First-principles data

| Crystal | Space group | Case | Method | Remark | Result | measured |
|---|---|---|---|---|---|---|
| Ge15P | R-3m | close pair | AM05 | - | electronic density of states near the Fermi level (within about 0.4 eV) 0.112 states/eV per atom | - |
| monoclinic GaIn3Te2Se2 | Cm | 2D slab, 1 monolayer | PBE+D3(BJ) | - | cleavage energy 0.3 J/m² | - |
| orthorhombic TiHfCSi | Pmc2_1 | S_C, site fraction 1/8 | optB88-vdW | doubtful: it includes the strain energy of another functional's geometry | substitution energy -0.6 eV | - |
| trigonal Pt3SSe5 | P3m1 | Sb_S, site fraction 1/4 | PBE+D3(BJ) | - | substitution energy 0.1 eV | - |
| trigonal AlGaAg2O4 | P-3m1 | - | PW91 | - | calculated largest energy gap near the Fermi level 1.153 eV; calculated highest occupied to lowest unoccupied eigenvalue gap 1.153 eV | - |
| triclinic Al3Zn2 | P-1 | - | PBE | - | electronic density of states near the Fermi level (within about 0.4 eV) 0.346 states/eV per atom | - |
| orthorhombic In4P3As | Amm2 | V_In⁰ (next to 1 As and 3 P), supercell size: 32 atoms, reference: pure elements | r²SCAN+rVV10 | doubtful: it includes the strain energy of another functional's geometry | E_form 4.5 eV | - |
| Ca2NCl | R-3m | (11-20) surface, 5.4 Å film | PBE | - | EA 1.3 eV | - |
| Al2B3N5 | C2 | neutral N vacancy (site 2 of 3), 30-atom cell, from the pure elements | PBEsol | doubtful | E_form 5.2 eV | - |
| β-MoSi2 | - | (0001)-oriented surface, 6.6-Å-thick slab | PBE | - | electron work function 4.2 eV | MoSi2 (I4/mmm): work function = 4.5 eV (approximate mid-value of reported values) |
| B2 CsCl | - | (110)-oriented surface, 11.5-Å-thick slab | HSE06@PBE | - | calculated energy band gap 5.6 eV | bulk CsCl (Pm-3m): band gap = 8.2 eV |
| MgCdCl2Br2 | Cm | sheet, 1 layer | HSE06 | - | EA 3.2 eV | - |
| Ta2Si3C5 | I-4m2 | - | r2SCAN | - | electronic density of states near the Fermi level (within about 0.4 eV) 0.391 states/eV per atom | - |
| monoclinic BiSb5Se3Te6 | Cm | 2D slab, 1 monolayer | PBE+D3(BJ) | - | EA 4.3 eV | - |
| L12 Cu3Au | Pm-3m | (111)-oriented surface, 12.9-Å-thick slab | PBE | doubtful: it includes the strain energy of another functional's geometry | γ_surf 1.1 J/m² | - |
| CuZr2Sb3 | P-4m2 | neutral Zr vacancy, 24-atom cell | PBEsol | - | electronic density of states near the Fermi level (within about 0.4 eV) 0.566 states/eV per atom | - |
| trigonal ZnCuO2 | P3m1 | - | r2SCAN | - | lattice parameter along the a axis 3.193 angstrom; lattice constant c 5.258 angstrom | - |
| CaZn2P2 | P-3m1 | (11-20) surface, 4.0 Å film | PBEsol | - | γ_surf 0.8 J/m² | - |
| trigonal MoTaSe2Te2 | P3m1 | V_Se⁰ (next to 3 Mo), 24-atom simulation cell | rev-vdW-DF2 | - | electronic density of states near the Fermi level (within about 0.4 eV) 0.571 states/eV per atom | - |
| orthorhombic Al3CuNi2 | Cmmm | V_Cu⁰, 24-atom simulation cell | PBEsol | - | electronic density of states near the Fermi level (within about 0.4 eV) 0.321 states/eV per atom | - |
| monoclinic PtHfS4 | P2/m | 2D slab, layer count 2 | r²SCAN+rVV10 | doubtful: the cells may differ in a second way, such as a distortion that only some of them made, so their differences needn't come from the stated change | EA 5.2 eV | - |
| monoclinic SnGeSiN4 | P2_1/m | Ce_Sn, site fraction 1/4 | r²SCAN+rVV10 | doubtful: it includes the strain energy of another functional's geometry | substitution energy -2.5 eV | - |
| orthorhombic Ni3Ru | Pmmn | (100)-oriented surface, 4.1-Å-thick slab | PBE | doubtful: it includes the strain energy of another functional's geometry | γ_surf 2.2 J/m² | - |
| TiNiCu | I4mm | Fe substituting for Ni, 1 in 9 | LDA | - | electronic density of states near the Fermi level (within about 0.4 eV) 0.534 states/eV per atom | - |